Computed values

According to r2SCAN+rVV10+SOC, Rb2CaBr4(110) surface (C2/m) (thickness t = 8.2 Å) has an ionization potential (IP) of 6.61 eV.